Simulation summary

1. In1 Mn1 Pd2 (Fm-3m), at 2.5 GPa: rMS-RPBEl net spin moment 1.10 μB/atom
2. MoSTe (C2/m), on the lattice of HfSTe: r²SCAN+rVV10 net spin moment 0.64 μB/atom
3. MnPtF6 (R-3): AM05 net spin moment 0.00 μB/atom
4. cubic MnZrF6 (Fm-3m): r²SCAN+rVV10 net spin moment 0.62 μB/atom
5. Fe1 Ir2 Ni1 (I-4m2): DFT-HSE06 net spin moment 1.11 μB/atom
6. τ-MnAl, +1% axial strain in the [100] direction: r²SCAN+SOC net spin moment 1.35 μB/atom
7. Co1 Pd1 Pt2 (P-1): vdW-DF-cx net spin moment 0.69 μB/atom
8. MnNi5 (Cmmm), +2.25% shear strain between [100] and [010]: r²SCAN+rVV10 net spin moment 1.17 μB/atom